| compound | symmetry | system | theory | remark | isotropic HFCC for lanthanum-139 [MHz] | anisotropic ¹³⁹La hyperfine coupling constant b (A∥ = a + 2b) [MHz] |
|---|---|---|---|---|---|---|
| hexagonal La2O3 | P-3m1 | La-site Co, charge -2, spin 1, about C1 symmetry, nucleus: La with 7 O at 2.38 to 2.76 Å, 4.78 Å from the atom with the most spin | r2SCAN on HSE06 geometries | hardly checked against measurements for such a metal; the isotropic part lacks core polarization | 6.28 | 0.85 |